Computed values

We ran r2SCAN on HfTi2Al3 (Cmmm) and found that its N(EF) with SOC is 0.62 per eV per atom and its atomization energy per atom with SOC is 4.77 eV per atom.
When rhombohedral CaScTe₂ (R3̄m) is calculated with r²SCAN+rVV10, the N(EF) with SOC is 0.56 per eV per atom.
When Ho2Pd2Pb (P4/mbm) is calculated with r2SCAN, the N(EF) with SOC is 0.53 per eV per atom.
We ran r2SCAN on orthorhombic MgIr₄B₃ (Pmmm) and found that its N(EF) with SOC is 0.28 per eV per atom and its atomization energy per atom with SOC is 6.10 eV per atom.
When RaGa2 (P6/mmm) is calculated with r2SCAN, the N(EF) with SOC is 0.54 per eV per atom.
When tetragonal Ba₂AgAu₄Sb₃ (P4̄m2) is calculated with r²SCAN+rVV10, the N(EF) with SOC is 0.27 per eV per atom.
When tetragonal BaAuGa₂Ge (I4mm) is calculated with r2SCAN, the N(EF) with SOC is 0.34 per eV per atom.
We ran r2SCAN on tetragonal Sr₂NiPt₃Ge₄ (P4̄m2) and found that its N(EF) with SOC is 0.47 per eV per atom.
When orthorhombic Zr₆SnSb (Amm2) is calculated with r2SCAN, the N(EF) with SOC is 0.67 per eV per atom.
When tetragonal NiIr₃Zn₄ (I4/mmm) is calculated with r2SCAN, the N(EF) with SOC is 0.51 per eV per atom and the atomization energy per atom with SOC is 3.90 eV per atom.
When ScHf4Zr4 (I4/mmm) is calculated with r2SCAN, the N(EF) with SOC is 1.36 per eV per atom and the atomization energy per atom with SOC is 5.54 eV per atom.
When Hf6NiGa2 (P-62m) is calculated with r2SCAN, the N(EF) with SOC is 0.83 per eV per atom.
When La5AlTe4 (I4/m) is calculated with r²SCAN+rVV10, the N(EF) with SOC is 0.44 per eV per atom.
When orthorhombic MoRh₂Ir (Ama2) is calculated with r2SCAN, the N(EF) with SOC is 0.72 per eV per atom.
When orthorhombic FeNi₄Pt (Cmmm) is calculated with r2SCAN, the N(EF) with SOC is 0.69 per eV per atom and the atomization energy per atom with SOC is 4.80 eV per atom.
When SrAu11Ga (C2/m) is calculated with r2SCAN, the N(EF) with SOC is 0.26 per eV per atom.